Calculated properties

Within r2SCAN with independent particles and HSE06's gap, MgNb2O6 (magnesium niobate) in Pbcn, No. 60 (gap: HSE06, wavelength: 589, thickness: 500) is found to have a spread of the onset of absorption between polarisations of 0.03 eV, an absorption coefficient at 589 nm of 0.00 per μm, a limiting solar efficiency of a film 500 nm thick of 0.0 %, an electronic permittivity by independent particles of 4.53 and a Abbe number of 30.6.
Ca2CuGa in Pmc21 was studied in r2SCAN+rVV10, where its formation energy equals -0.30 eV per atom.
A neutral Te vacancy (V_Te) in CuBiTe2 in Pnma, No. 62 was studied in r2SCAN+D4, where its change of the net moment by a vacancy equals 0.00 μB.
AuPd16Se31 in P1, No. 1 was studied in DFT (r2SCAN), where its net magnetic moment equals 0.00 μB per atom.
A (100) slab of defect chalcopyrite mercury gallium selenide was studied in band alignment (HSE06, as a correction to r2SCAN+rVV10) (remark: about 0.3 eV more on a face of like energy), where its limiting barrier from GaAs by HSE06 equals -1.11 eV and its barrier for electrons from GaAs by HSE06 at the most stable face equals -1.11 eV.
Within DFT (r2SCAN), a (101) slab of CrB-type scandium monosilicide is found to have a surface energy of 1.32 J/m².
A (0001) slab of SnTe2 (tin ditelluride) in P-3m1, No. 164 was studied in r2SCAN+rVV10, where its surface energy equals 0.19 J/m².
Within r2SCANh, In31BiN32 in Pm-3m, No. 221 is found to have a formation energy of 0.11 eV per atom.
A (10-1) slab of InCoHf2 in C2/m, No. 12 (spin-paired calculation) was studied in r2SCAN+rVV10, where its work function equals 4.12 eV.
Within DFT (r2SCAN), Sr2Si3 in P2_1/m, No. 11 is found to have a formation energy of -0.46 eV per atom.
Within a search for surface states (r2SCAN), Mg2GeO4 (magnesium orthogermanate) in Fd-3m, No. 227 is found to have a computed reach of empty surface states into the gap of 0.00 eV, a computed reach of filled surface states into the gap of 1.47 eV and a computed part of the gap that surface states fill of 1.47 eV.
Within derived from a search for surface states (r2SCAN+rVV10), ordered Mg0.6Zn0.4Te in I-4m2, No. 119 (remark: may differ on a face or cut of like energy) is found to have a share of the crystal's semilocal gap that the face keeps of 100 %.
GaBO3 (gallium borate) in P3_121, No. 152 was studied in hybrid DFT (HSE06), where its computed least direct gap equals 6.09 eV, its computed band gap with spin-orbit coupling equals 5.83 eV, its density equals 3.83 g/cm³ and its energy above competing phases equals 19 meV/atom.
Ta2MoO6 in P-31m was studied in r2SCAN+U, where its largest atomic moment equals 1.86 μB, its magnetisation equals 0.00 T and its lead of parallel spins over the best other order equals -33 meV per magnetic atom.
Ag2MgGeO4 in I-4 was studied in an optimally tuned hybrid with spin-orbit coupling, where its computed band gap equals 3.48 eV.
Sr2BN2F in Pnma was studied in an optimally tuned hybrid (PBE-based, with a spin-orbit correction), where its computed excess of the least direct gap over the band gap, by the optimally tuned hybrid equals 0.00 eV.
Sr2FeWO6 (strontium iron tungstate) in P2_1/c, No. 14 (gap: HSE06, wavelength: 589, thickness: 500) was studied in r2SCAN+U with independent particles and HSE06's gap, where its spread of the onset of absorption between polarisations equals 0.27 eV, its absorption coefficient at 589 nm equals 0.62 per μm, its limiting solar efficiency of a film 500 nm thick equals 16.7 % and its electronic permittivity by independent particles equals 4.86.
Within r2SCAN+U, a neutral Fe vacancy in alpha-Fe2O3 in R-3c (Fe-rich) is found to have a formation energy of 7.17 eV.
Within DFT (r2SCAN), a (011) slab of UAl4 (uranium tetraaluminide) in Imma, No. 74 is found to have a work function of 4.29 eV.
Within r2SCAN+U, under hydrostatic pressure, CuLuO3 in Pnma, No. 62 is found to have a bulk modulus under hydrostatic pressure of 145 GPa.
Within DFT (r2SCAN), Fe5Ge in P-3m1, No. 164 is found to have a density of 8.14 g/cm³, an energy above competing phases of 5 meV/atom and a states at Fermi level of 0.60 per eV per atom.
Within hybrid DFT (HSE06), ordered In0.875Al0.125P in F-43m, No. 216 is found to have a computed band gap with spin-orbit coupling of 1.67 eV.
ZrLaN2 in R-3m, No. 166 was studied in DFT (r2SCAN), where its net magnetic moment equals 0.00 μB per atom.
Within DFT (r2SCAN), NiCaC in P4_2/mmc, No. 131 is found to have a volume of 15.8 Å³ per atom.